Calculated properties

WCrO6 [P4/mmm], at 3 GPa by PBE → density of states within about 0.2 eV of the Fermi level 0.405 states/eV per atom
MgCu3O4 [P3m1] by PBEsol → density of states within about 0.2 eV of the Fermi level 0.939 states/eV per atom
CaMn2PAs [P3m1], at 4 GPa by PBE → density of states within about 0.2 eV of the Fermi level 0.510 states/eV per atom, largest spin moment on one atom 3.076 μB
CuO [P4_2/mmc] by PBE+D3(BJ) → density of states within about 0.2 eV of the Fermi level 0.546 states/eV per atom, mean Fermi velocity 3.024 10⁵ m/s